Simulation summary

compound & space group & case & method & result \\
\hline
La3InSn3 & P-1 & neutral In vacancy, 28-atom cell & r2SCAN+SOC & DOS within ~0.4 eV of EF 0.689 states/eV per atom \\
AgPt12Mg3 & P4/mmm, tetragonal & neutral magnesium antisite on the platinum site (MgPt) (site 3 of 5), 32-atom cell & r2SCAN+SOC & DOS within ~0.4 eV of EF 0.711 states/eV per atom \\
Ga2Zn4Ba3 & C2/m, monoclinic & neutral zinc monovacancy (VZn) (next to 2 Ga and 1 Zn), 27-atom cell & HSE06 & DOS within ~0.4 eV of EF 0.696 states/eV per atom \\
1T-PtSe2 & - & sodium substituting for platinum (NaPt), 1 in 18 & rVV10 & DOS within ~0.4 eV of EF 0.296 states/eV per atom \\
InCu3O6 & C2/m, monoclinic & - & optB86b-vdW & DOS within ~0.4 eV of EF 0.633 states/eV per atom; spin polarisation near the Fermi level 0.74 %; largest local magnetic moment (spin contribution) 0.246 Bohr magnetons \\
AlAg12Mg3 & P4/mmm, tetragonal & neutral silver monovacancy (VAg) (site 4 of 5), 32-atom cell & r2SCAN+SOC & DOS within ~0.4 eV of EF 0.289 states/eV per atom \\
BiPd6Zr & P4/mmm, tetragonal & cadmium substituting for bismuth (CdBi), 1 in 4 & vdW-DF2 & DOS within ~0.4 eV of EF 0.327 states/eV per atom \\
Sn2Mn3Se2 & R-3m, rhombohedral & arsenic substituting for tin (AsSn) (12-fold site), 1 in 8 & PBEsol & DOS within ~0.4 eV of EF 0.588 states/eV per atom; spin polarisation near the Fermi level -15.47 %; net spin magnetic moment per cell 21.83 Bohr magnetons; largest local magnetic moment (spin contribution) 1.945 Bohr magnetons \\
Ca2BiS & R-3m & O substituting for S, 1 in 7 & LDA & DOS within ~0.4 eV of EF 0.185 states/eV per atom \\
Mg4IrZn & I4/mcm & Pt substituting for Ir, 1 in 8 & PBEsol & DOS within ~0.4 eV of EF 0.407 states/eV per atom \\
Zn2Pd5Mg & I4/mmm, tetragonal & neutral palladium monovacancy (VPd) (13-fold site), 32-atom cell & r2SCAN & DOS within ~0.4 eV of EF 0.243 states/eV per atom \\
NbHf5TiC7 & Cm, monoclinic & neutral hafnium monovacancy (VHf) (site 5 of 5), 42-atom cell & r2SCAN+D3(BJ) & DOS within ~0.4 eV of EF 0.323 states/eV per atom \\
ordered Zr0.5Ti0.5Se2 & P2/m, monoclinic & rhodium substituting for zirconium (RhZr), 1 in 4 & r2SCAN+D3(BJ) & DOS within ~0.4 eV of EF 0.245 states/eV per atom \\
Ti3Al7 & P-1 & - & OFR2 & DOS within ~0.4 eV of EF 0.461 states/eV per atom \\
La2Ag4ZnAl3 & C222 & neutral La-on-Al antisite (5-fold site), 30-atom cell & vdW-DF2 & DOS within ~0.4 eV of EF 0.638 states/eV per atom \\
VTiNb2S8 & Cmmm, orthorhombic & - & AM05 & DOS within ~0.4 eV of EF 0.605 states/eV per atom \\
V3S4 & P63/m & Mo substituting for V, 1 in 12 & LDA & DOS within ~0.4 eV of EF 0.545 states/eV per atom \\
In3Pt2 & P-3m1, trigonal & aluminum substituting for platinum (AlPt), 1 in 12 & HSE12s & DOS within ~0.4 eV of EF 0.205 states/eV per atom \\
Rh3ScSi7 & R-3c, rhombohedral & - & r2SCAN+SOC & DOS within ~0.4 eV of EF 0.192 states/eV per atom \\
Sc2IrAl & Fm-3m & - & r2SCAN & DOS within ~0.4 eV of EF 0.360 states/eV per atom \\
ReMoS2Te2 & P3m1, trigonal & bismuth substituting for rhenium (BiRe) (site 1 of 2), 1 in 6 & HSE06+D3(BJ) & DOS within ~0.4 eV of EF 0.308 states/eV per atom \\
Al2CuPd & P4/mmm, tetragonal & neutral copper antisite on the palladium site (CuPd), 32-atom cell & r2SCAN+SOC & DOS within ~0.4 eV of EF 0.198 states/eV per atom \\
δ-SnAu & - & iridium substituting for tin (IrSn), 1 in 16 & LDA & DOS within ~0.4 eV of EF 0.418 states/eV per atom \\
Si8C7Ge & Pmm2, orthorhombic & - & r2SCAN & DOS within ~0.4 eV of EF 0.063 states/eV per atom \\